Calculated properties

| formula | symmetry | experimental value | functional | formation energy [eV/atom] |
|---|---|---|---|---|
| β-strontium cyanamide | - | SrCN2 (phase not stated): formation enthalpy = -72.5 kcal/mol (298 K) | r²SCAN+rVV10 | -1.01 |
| Fe2HfSn | Fm-3m | - | DFT (PBE) | -0.23 |
| Li<sub>2</sub>Mo<sub>3</sub>N<sub>2</sub>S<sub>4</sub> | Cm | - | r2SCAN meta-GGA | -0.94 |
| Ba<sub>2</sub>MgMoO<sub>6</sub> | P-3m1 | - | r²SCAN+U | -2.67 |
| BaNdCr<sub>2</sub>O<sub>6</sub> | Fm-3m | - | DFT (PBE) | -2.47 |
| Ba<sub>3</sub>Tb<sub>2</sub>O<sub>5</sub>I<sub>2</sub> | P4<sub>2</sub>/mnm | - | r²SCAN+rVV10 | -3.14 |
| Fe3V2O8 | P-1 | - | r²SCAN+U | -1.96 |
| Cs<sub>7</sub>Co<sub>2</sub>O<sub>6</sub>(O<sub>2</sub>)<sub>2</sub> | Fmmm | - | r²SCAN+U | -1.25 |